{"compound": "LaYNi2", "space_group": "Pmc2_1", "method": "DFT-r2SCAN", "imaginary part of the interband dielectric function at 0.5 eV": 83, "imaginary part of the interband dielectric function at 0.75 eV": 48, "imaginary part of the interband dielectric function at 1 eV": 35, "imaginary part of the interband dielectric function at 1.25 eV": 31, "imaginary part of the interband dielectric function at 1.5 eV": 26, "imaginary part of the interband dielectric function at 2 eV": 21}
{"compound": "SrIr2Al5", "space_group": "Immm", "method": "DFT-r2SCAN", "imaginary part of the interband dielectric function at 0.5 eV": 62, "imaginary part of the interband dielectric function at 0.75 eV": 44, "imaginary part of the interband dielectric function at 1 eV": 32, "imaginary part of the interband dielectric function at 1.25 eV": 28, "imaginary part of the interband dielectric function at 1.5 eV": 20, "imaginary part of the interband dielectric function at 2 eV": 11}
{"compound": "Pd5Zn2", "space_group": "C2/c", "method": "DFT-r2SCAN", "imaginary part of the interband dielectric function at 3 eV": 11, "imaginary part of the interband dielectric function at 5 eV": 5.8}
{"compound": "YAg2Sn", "space_group": "Pmmn", "method": "DFT-r2SCAN", "imaginary part of the interband dielectric function at 0.5 eV": 23, "imaginary part of the interband dielectric function at 0.75 eV": 29, "imaginary part of the interband dielectric function at 1 eV": 39, "imaginary part of the interband dielectric function at 1.25 eV": 32, "imaginary part of the interband dielectric function at 1.5 eV": 24, "imaginary part of the interband dielectric function at 2 eV": 18}